r2SCAN predicts that Cu2O3 (Fdd2) has a ΔH<sub>f</sub> of -0.55 eV per atom.

r2SCAN+rVV10 predicts that monoclinic NiAs<sub>2</sub>S<sub>4</sub> (#12) has a ΔH<sub>f</sub> of -0.24 eV per atom.

r2SCAN+rVV10 gives tetragonal Be<sub>2</sub>SiC<sub>2</sub> (#115) a ΔH<sub>f</sub> of -0.07 eV per atom.

In experiments on LiReO4 (phase not stated), the formation enthalpy is -253.4 kcal/mol (298 K). r2SCAN predicts that cubic LiReO<sub>4</sub> (#216) has a ΔH<sub>f</sub> of -1.97 eV per atom.

r2SCAN gives cubic MgZn<sub>3</sub>Se<sub>4</sub> (#215) a ΔH<sub>f</sub> of -0.99 eV per atom.

r2SCAN predicts that orthorhombic AlVO<sub>4</sub> (#63) (ISPIN = 1) has a ΔH<sub>f</sub> of -2.84 eV per atom.

Measurements on Ni2Si (Pnma) find a formation enthalpy of -34.1 kcal/mol (orthorhombic, 298 K). r2SCAN gives δ-Ni<sub>2</sub>Si a ΔH<sub>f</sub> of -0.53 eV per atom.

r2SCAN+U predicts that CrVO4 (P2/c) has a ΔH<sub>f</sub> of -2.32 eV per atom.